Computed values

| Formula | Symmetry | Method | Result |
|---|---|---|---|
| hexagonal SrRh6As4 | P-6m2 | r2SCAN | unscreened plasma energy of free electrons 3.02 eV; sunlight absorbed by an opaque piece 47 %; daylight through a 10 nm film 20 %; mean interband ε2 from 800 to 2500 nm 26 |
| monoclinic CaCoSi2 | P21/m | r2SCAN | elastic constant (C11) 231 GPa; elastic constant (C12) 64.8 GPa; elastic constant (C13) 46.2 GPa; elastic constant (C22) 210 GPa; elastic constant (C23) 72.6 GPa; elastic constant (C33) 195 GPa |
| monoclinic HfPd2Au4 | C2/m | r2SCAN | mean Bader charge (Hf) 1.94 e; mean Bader charge (Pd) -0.24 e; mean Bader charge (Au) -0.37 e |
| orthorhombic Fr2PbTe2 | Ibam | r2SCAN+rVV10 | band centre from the valence band top (filled shells, Te 5p) -1.47 eV |